Ti2Mo3Si3 (space group Ibam, No. 72), (1 0 0) slab, 9.6 Å film by r2SCAN meta-GGA -> γ_surf 2.79 J/m2
KBiSe2 (space group R3m, No. 160), (11-20) slab, 4.2 Å film by PBEsol+D3(BJ) (remark: doubtful: it includes the strain energy of another functional's geometry) -> γ_surf 0.55 J/m2
CuCrS2 (space group R3m, No. 160), (11-20) slab, 5.2 Å film by DFT (PBEsol) -> γ_surf 0.78 J/m2
YHfNi2Al4 (space group Amm2, No. 38), (0 1 0) slab, 4.1 Å film by HSE06 hybrid DFT (remark: doubtful: it includes the strain energy of another functional's geometry) -> γ_surf 1.85 J/m2
K2NiCl4 (space group I4/mmm, No. 139), (1 0 0) slab, 11.8 Å film by r2SCAN meta-GGA -> γ_surf 0.22 J/m2
CaSe2O5 (space group C2/c, No. 15), (0 0 1) slab, 13.4 Å film by r²SCAN+D3(BJ) -> γ_surf 0.36 J/m2
Ti4AuZn (space group P4/mmm, No. 123), (1 1 0) slab, 6.4 Å film by r2SCAN meta-GGA -> γ_surf 2.10 J/m2
CaY2As2 (space group P4/mbm, No. 127), (1 0 0) slab, 7.8 Å film by r²SCAN+D3(BJ) -> γ_surf 1.59 J/m2
Cd4S3Te (space group R3m), (11-20) surface, 10.6 Å film by BLYP+D3 (remark: doubtful: it includes the strain energy of another functional's geometry) -> γ_surf 0.56 J/m2
Ti3GaO (space group Cmcm, No. 63), (1 1 0) slab, 11.8 Å film by DFT (PBEsol) -> γ_surf 2.27 J/m2
RuPdAs (space group F-43m, No. 216), (1 1 0) slab, 8.1 Å film by PET-MAD-S 1.6 (machine-learned potential) -> γ_surf 1.59 J/m2
YGaN2 (space group P3m1, No. 156), (11-20) slab, 7.0 Å film by r2SCAN meta-GGA -> γ_surf 0.87 J/m2